Computed values

cesium palladium bromide (Cs2PdBr4) (P4/mmm), compare: mixture | BEEF-vdW against the same mixture | BEEF-vdW energy relative to the mixture of competing phases -49 meV per atom
chromium titanium chloride (CrTiCl4) (C2/c) | r2SCAN+U+rVV10 | density 2.90 g/cm^3 | signed distance to the hull of all other phases (positive above) 14 meV per atom
rubidium sodium oxide (Rb3NaO) (Pm-3m) | DFT (r2SCAN) | volume per atom 40 Å^3/atom
zirconium silicide (Zr2Si) (I4/mcm) | DFT (r2SCAN) | density 6.01 g/cm^3 | signed distance to the hull of all other phases (positive above) -46 meV per atom | cohesion energy 6.18 eV atom⁻¹ | N(EF) 0.44 per eV per atom [lab value: density 5.99 g/cm³]
ordered Ge0.5Si0.5HCl3 (Pmn2_1) | PBE0 | volume per atom 33 Å^3/atom
LiBe2PCl2 (P-3m1) | r2SCAN+rVV10 | density 2.25 g/cm^3 | signed distance to the hull of all other phases (positive above) 71 meV per atom | cohesion energy 3.80 eV atom⁻¹
calcium germanide (Ca7Ge) (Fm-3m) | DFT (PBE) | volume per atom 36 Å^3/atom
Ga2Te5 (I4/m) | DFT (PBE) | total magnetic moment per atom 0.0 μB per atom
lithium bismuth oxide (LiBiO2) (Fdd2) | r2SCAN+rVV10 | formation enthalpy -1.5 eV atom⁻¹
B2 ReTi | DFT (r2SCAN) | G 79 GPa | Young's modulus of elasticity 214 GPa
BaFe2Se4 (I-4) | r2SCAN+rVV10 | density 4.62 g/cm^3 | cohesion energy 4.18 eV atom⁻¹
Tl3MoCl5 (Aem2) | r2SCAN+U+rVV10 | volume per atom 29 Å^3/atom
LuOF (F-43m) | hybrid DFT (HSE06) | calculated min. direct gap 7.53 eV
Cl6O8F4 (P-1) | hybrid DFT (HSE06) | calculated energy band gap 3.9 eV
CrO2H2 (P1) | DFT (r2SCAN) | volume per atom 9 Å^3/atom
tin oxide (SnO) (P2_1/c) | rev-vdW-DF2 | total magnetic moment per atom 0.0 μB per atom
iron oxide (Fe2O3) (C2/c) | hybrid DFT (HSE06) | calculated energy band gap 2.8 eV [lab value: Fe2O3 (phase not stated): band gap 2.2 eV (bulk)]
lutetium chromium oxide (Lu3CrO6) (P2_1/c) | a learned potential, on a structure that the potential relaxed and DFT didn't | V_MLIP (MLIP-relaxed geometry, not DFT-relaxed) 11.73 Å^3/atom | MLIP formation energy (MLIP-relaxed structure, no DFT relaxation) -3.520 eV atom⁻¹ | energy relative to competing phases from a machine-learning potential, on a geometry optimized with the potential but not with DFT 86 meV per atom
K2C3O4F6 (Cm) | PBE0 | calculated min. direct gap 8.36 eV | density 1.98 g/cm^3 | signed distance to the hull of all other phases (positive above) 23 meV per atom
ordered Cs0.5Rb0.5PbI3 (Fm-3m) | hybrid DFT (HSE06) | calculated min. direct gap 1.76 eV
H6ONa2F6 (C2/m), orbitals: F H Na O | r2SCAN+rVV10 | calculated energy gap of a single layer in vacuum 7.42 eV
Ti2Ge3B2O13 (C2) | DFT (PBE) | formation enthalpy -2.2 eV atom⁻¹
AuCu3-type Ga3Sc | DFT (r2SCAN) | density 6.25 g/cm^3 | signed distance to the hull of all other phases (positive above) -45 meV per atom | cohesion energy 3.65 eV atom⁻¹ | N(EF) 0.43 per eV per atom
nickel manganese sulfide (NiMnS2) (R3m) | r2SCAN+rVV10 | formation enthalpy -0.7 eV atom⁻¹